{"compound": "WRu2Cu", "space_group": "Fm-3m, no. 225", "method": "GGA-PBEsol", "calculated energy gap [eV]": 0.00}
{"compound": "Cd3AsBr3", "space_group": "Pm, no. 6", "method": "GGA-PBEsol", "mean atomic volume [Å³/atom]": 33.7}
{"compound": "In3AlP2Sb2", "space_group": "Pmm2", "method": "SOGGA", "bulk modulus K [GPa]": 58}
{"compound": "ordered InP0.5Sb0.5", "space_group": "Cm, no. 8", "method": "r²SCAN", "mean atomic volume [Å³/atom]": 30.1}
{"compound": "KRbAuBr3Cl", "space_group": "Pm, no. 6", "method": "r²SCAN", "a-axis length [angstrom]": 7.377, "cell parameter along the b axis [angstrom]": 4.325, "lattice constant c [angstrom]": 7.629, "ρ [g/cm3]": 4.074, "⟨d_NN⟩ [angstrom]": 2.750, "β angle of the conventional unit cell [deg]": 92.35}
{"compound": "LiYPdSn", "space_group": "F-43m, no. 216", "method": "GGA-PBEsol", "mean atomic volume [Å³/atom]": 18.4}
{"compound": "Ti2RuCu", "space_group": "P4/mmm, no. 123", "method": "r²SCAN", "calculated energy gap [eV]": 0.00}
{"compound": "LiAgPb2I6", "space_group": "R3, no. 146", "method": "GGA-PBEsol", "effective mass of electrons [m_e]": 0.77}
{"compound": "Ta2WMoC4", "space_group": "Pmm2, no. 25", "system": "cell parameters taken from Ta2WMoN4", "method": "HSE", "mean density of states in a window of roughly ±0.2 eV centred on E_F [states/eV per atom]": 0.385}
{"compound": "MgZrIrIn", "space_group": "F-43m, no. 216", "method": "SCAN", "hole effective mass m_h* harmonically averaged over directions [m_e]": 0.539}
{"compound": "Rh4PtAl5", "space_group": "P4/mmm, no. 123", "method": "N12", "mean atomic volume [Å³/atom]": 13.4}
{"compound": "BAlPSb", "space_group": "R3m, no. 160", "method": "PET-MAD-S 1.6 (machine-learned potential)", "mean atomic volume [Å³/atom]": 19.5}